First-principles data

When the (110) surface of B2 AuMg (space group Pm-3m) (13.8 Å film) is calculated with LDA (VWN), the electronic density of states near the Fermi level (within about 0.2 eV) is 0.291 states/eV per atom.